Simulation summary

RPBE on r2SCAN geometries predicts that vacancy-assisted Si migration in hexagonal TaN [P-6m2] (replacing nitrogen, with a nitrogen-site vacancy as its partner) (remark: not checked against measurements; activation energies built on it missed their lab check) has a migration barrier within the (001) plane of 4.12 eV, an E_m (3D), upper bound of 7.08 eV and a highest transition-state energy among the impurity hops, referenced to the ground-state impurity–vacancy complex of 2.90 eV.
HISS gives one added water molecule (whole or as two hydroxyls) in amorphous InGaZnO4 (at a site beside a void where it rests at charge 0 as two hydroxyls, with O bonded to In at 2.15 Å, In at 2.25 Å, Ga at 2.27 Å, and O bonded to Zn at 2.05 Å, Zn at 2.12 Å, In at 2.38 Å, Fermi level at the conduction band minimum, against water vapour) (remark: a learned potential made the glass; not checked against measurements, and a related check on crystals missed; without dispersion; one site in one model) an E_f (q = 0) of -0.49 eV.
rev-vdW-DF2 gives interstitial H in the subsurface of Al/Sc-terminated Al₃Sc(111) (energetically most favourable site up to 2.15 Å into the slab, at 1.1 H atoms per square nanometre) a smallest of the three hydrogen vibration frequencies in the rigid-lattice approximation of 633 1/cm, a middle of the three vibrational frequencies of H (host atoms fixed) of 926 1/cm and a largest of the three hydrogen vibration frequencies in the rigid-lattice approximation of 1046 1/cm.
RPBE predicts that a lone Mo ad-atom on Co(0001) (remark: functionals disagree on its spin) has a shortest adatom–Co bond length at the global-minimum site of 2.23 Å, a h_ad at the global-minimum site (zero at the clean surface's outermost atom) of 1.64 Å, an atoms-in-molecules (AIM) charge at the lowest-energy site of 0.37 e, a magnitude of the adatom's Hirshfeld magnetic moment (spin only) at the lowest-energy site of 0.95 Bohr magnetons and an energy of the hcp hollow relative to the fcc hollow of -0.278 eV.
HSE06 hybrid DFT gives Ti on Si's site next to a vacancy of C in 4H-SiC [P63mc] (on the hexagonal site of C and the quasi-cubic site of Si, net spin 0 μB at charge +2 and 1 μB at charge +1) (remark: such values missed their lab check) a Franck–Condon shift d_FC in charge state +2, from the geometry of charge state +1 of 0.44 eV, a HR factor, q = +2, starting at the q = +1 geometry of 9.5, an effective phonon energy ħΩ in charge state +2, along the +2/+1 configuration coordinate of 40 meV, a Franck–Condon shift d_FC in charge state +1, from the geometry of charge state +2 of 0.43 eV, a HR factor, q = +1, starting at the q = +2 geometry of 9.3 and an effective phonon energy ħΩ in charge state +1, along the +2/+1 configuration coordinate of 40 meV.
HSE06 hybrid DFT predicts that Cu on Zn's site next to a vacancy of O in wurtzite ZnO [P63mc] (charge +2, spin 1/2, about Cs symmetry, nucleus: Zn with 4 O at 1.94 to 2.02 Å, 2.89 Å from the atom with the most spin, mean of 2 alike) (remark: the isotropic part lacks core polarization) has an isotropic hyperfine coupling constant of ⁶⁷Zn of -1.30 MHz and an axial hyperfine parameter b(⁶⁷Zn) (where A∥ = a + 2b) of -0.17 MHz.
HISS predicts that interstitial oxygen in amorphous indium gallium zinc oxide (In:Ga:Zn = 3:1:1) (peroxide dumbbell when relaxed at charge 0, O–In 2.23/2.26 Å at one end, O–In 2.08 Å and O–Ga 2.14 Å at the other) (remark: a learned potential made the glass; not checked against measurements, and a related check on crystals missed; one site in one model) has a (0/2−) thermodynamic transition level below the conduction band edge of 0.65 eV and a (0/2−) thermodynamic transition level above the valence band edge of 2.65 eV.
HSE06 hybrid DFT gives tetragonal ZrO₂ in P42/nmc with Y at 6.25% and Sc at 6.25% of the cation sites and O vacancies at 3.12% of the O sites for charge neutrality (zero external stress, random alloy modelled by one Zr₂₈Y₂Sc₂O₆₂ SQS) (remark: the same calculation in r2SCAN+rVV10 missed its lab check; the tetragonal cell is distorted, and is tetragonal only on average) an average low-frequency dielectric constant at constant strain of 30.2, a smallest principal component of the clamped static dielectric tensor of 27.3, an intermediate principal static dielectric constant at constant strain of 27.6 and an ε_max^S (static, largest principal value) of 35.8.
r2SCAN + T-matrix gives Sc_Si in Si-I (charge state +1, Sc relaxed off-center) (remark: not checked against measurements; rough, as its electronic state depends on the k-points; rough, as an atom is too loosely held to be harmonic; sensitive to a small gap between the defect's levels) a resonant frequency of phonon–defect scattering of 1.7 THz.
harmonic transition-state theory on optB88-vdW//rev-vdW-DF2 gives the reaction CO* → C* + O* on Ir(111) precovered with 3.9 CH per nm² (simulation cell of 1.03 nm² in the surface plane) (remark: the same calculation in rev-vdW-DF2 missed its lab check on clean surfaces' barriers) a log₁₀ of the forward rate constant k_f (s⁻¹) at 200 °C of -24.8, a log₁₀ of the forward rate constant k_f (s⁻¹) at 300 °C of -18.4, a log₁₀ of the forward rate constant k_f (s⁻¹) at 400 °C of -13.9, a base-10 logarithm of the per-site reverse rate constant in s⁻¹ at 300 °C and unit coverages of -2.0 and a log10 of the reactive sticking coefficient at 300 °C, neglecting site blocking by the layer of -17.7.
transition-state theory on rev-vdW-DF2//r2SCAN+rVV10 predicts that the reaction APTES → C9H22NO3Si* + H* (by C-H scission; APTES = (3-aminopropyl)triethoxysilane) on clean Ru(0001) surface (supercell area 1.01 nm², p_gas = 10 Pa) (remark: this method missed its lab check on sticking probabilities; crowded by its periodic images; with estimated vibrations) has a base-10 logarithm of the per-site net rate in s⁻¹ at 150 °C, assuming no competing reactions of 4.2, a base-10 logarithm of the per-site net rate in s⁻¹ at 250 °C, assuming no competing reactions of 4.2, a base-10 logarithm of the per-site net rate in s⁻¹ at 350 °C, assuming no competing reactions of 4.2 and a base-10 logarithm of the per-site net rate in s⁻¹ at 450 °C, assuming no competing reactions of 4.1.
r2SCAN with a full core hole predicts that an O atom (neighbours Ga at 1.84 Å (which has 4 O), Zn at 1.94 Å (4 O), Ga at 1.97 Å (5 O)) in amorphous In-Ga-Zn-O (In:Ga:Zn = 2:2:1) (pristine, quenched model 2, 1 eV broadening, energies calibrated against the measured ZnO peak) (remark: such values missed their lab check; a learned potential made the glass) has an oxygen K-edge XAS onset (0.25 Mb cross-section threshold) of 532.13 eV, an O K-edge XAS centroid (528–548 eV) of 538.40 eV, an O K-edge XAS peak position (1st of 3 peaks) of 534.3 eV, an energy of the 2nd of 3 peaks in the O K-edge XANES of 536.8 eV and an O K-edge absorption peak energy (3rd of 3 peaks) of 539.3 eV.
ωB97M-V//ωB97X-D3(BJ) gives the gas-phase dissociation ReO2F3⁻ → ReOF3 + O⁻ (remark: not checked against measurements) a dissociation energy (T = 0 K) of 7.14 eV.
r2SCAN meta-GGA predicts that the 108 O atoms in amorphous In-Ga-O with In:Ga = 1:1 (non-defective cell, melt-quench realization 3) (remark: not checked against measurements; a learned potential made the glass) has an O 1s XPS binding energy shift from the all-O average (initial-state approximation, mean of the 4 sites bonded to 1 In and 3 Ga) of 0.23 eV.
GGA-PBEsol predicts that Ruddlesden-Popper-type Ca₂TiO₄ (stress-free, space group Pbca) (remark: not checked against measurements) has a frequency of the lowest optical mode at Γ in the 28-atom cell without LO-TO splitting of 91 1/cm and a highest zone-centre optical phonon frequency in the 28-atom cell without LO-TO splitting of 791 1/cm.
PBE0-D3(BJ) gives the gas-phase reaction Mo(NtBu)2H(StBu) → Mo(NtBu)2 + tBuSH a magnitude of the imaginary vibrational frequency at the first-order saddle point of 479 1/cm, a Mo-H distance of the breaking bond at the TS of 2.400 Å, a Mo-S distance of the breaking bond at the TS of 2.546 Å and a r‡(S···H), forming of 1.387 Å.